zinc-blende GaAs, point defect Ta(i), charge +1, spin 1, about C3v symmetry, nucleus: As with 4 Ga at 2.38 to 2.46 Å, 5.08 Å from the atom with the most spin, mean of 3 alike | DD-PBE0 on HSE06 geometries | quadrupole coupling constant e²qQ/h of ⁷⁵As: 42.5 MHz | local spin population from Voronoi analysis: 0.009 electrons